Within GGA-PBEsol, Mg2Cd3S5 in Imm2 (+2% biaxial strain in the (100) plane) is found to have a static dielectric constant of 9.

Within GGA-PBEsol, Au<sub>7</sub>Ga in Fm-3m, cubic is found to have an atomic volume of 17 Å^3/atom.

Within PET-OMat-S+D3(BJ) (machine-learned potential), Co4Sb3AsS4 in P1 is found to have a shear sound speed (polycrystalline) of 3.501 km/s and a Θ<sub>D</sub> (elastic) of 462.6 K.

Within GGA-PBEsol, CSiSn<sub>2</sub> in P3m1, trigonal (+2% uniaxial strain along [0001]) is found to have a density of states N(E) averaged over approximately E<sub>F</sub> ± 0.2 eV of 0.212 states/eV per atom, a mean Fermi speed of 4.295 10⁵ m/s, an E<sub>strained</sub> − E<sub>unstrained</sub> of 4.078 meV/atom and an applied uniaxial stress (σ > 0 for tension) of 3.005 GPa.

Within optB86b-vdW, MgS<sub>2</sub>Se<sub>4</sub>Zn<sub>5</sub> in Cm, monoclinic is found to have a directional harmonic mean hole mass ⟨1/m<sub>h</sub>*⟩⁻¹ of 0.336 m₀.

Within r²SCAN, HgPb<sub>3</sub>Sn<sub>2</sub>Te<sub>6</sub> in Amm2, orthorhombic (remark: without LO-TO splitting) is found to have a highest phonon wavenumber at q = 0 (without LO–TO splitting) of 103 cm-1.

rhombohedral LiLaSe2 in R-3m, no. 166 was studied in SevenNet-l3i5 (machine-learned potential), where its elastic modulus C<sub>44</sub> equals 9.60 GPa, its Poisson's ratio ν<sub>H</sub> in the Hill approximation equals 0.347, its longitudinal acoustic velocity (polycrystalline average) equals 3.191 km/s, its shear sound speed (polycrystalline) equals 1.543 km/s and its Θ<sub>D</sub> (elastic) equals 173.9 K.

NiPt in R-3m, rhombohedral (+0.5% biaxial strain in the (11-20) plane) was studied in MEAM (force field), where its atomic volume equals 13 Å^3/atom.

CaCu<sub>4</sub>In in F-43m, cubic was studied in MACE-MPA-0 (machine-learned potential) (remark: without LO-TO splitting), where its highest phonon wavenumber at q = 0 (without LO–TO splitting) equals 227 cm-1.

Ge<sub>2</sub>S<sub>2</sub>SeSn<sub>2</sub>Te in Pm, monoclinic was studied in LDA (remark: doubtful: it includes the strain energy of another functional's geometry), where its mixing energy relative to Sn<sub>2</sub>Ge<sub>2</sub>Se<sub>3</sub>Te and Sn<sub>2</sub>Ge<sub>2</sub>S<sub>3</sub>Te in the Pm structure equals 3.326 meV/atom.

AlC<sub>4</sub>Mo<sub>6</sub>Ru in P-6m2, hexagonal was studied in r²SCAN, where its atomic volume equals 12 Å^3/atom.

MoSi in P4/nmm was studied in revTPSS (remark: doubtful), where its mean Fermi speed equals 4.255 10⁵ m/s.